First-principles data

* the aqueous cleavage of the Si-N bond of Si(SiH3)(NH2)2-NHSiH3 (a cluster model of silicon-rich nitride) by HF, 3 further explicit waters, etchant at 1 mol/L, associative path: PBE0-D3(BJ)/SMD//B3LYP-D4 (remark: this method missed its lab check) relative Gibbs energy of TS1 (Si-F formation, 25 °C, separated reactants taken as zero) 10.6 kJ/mol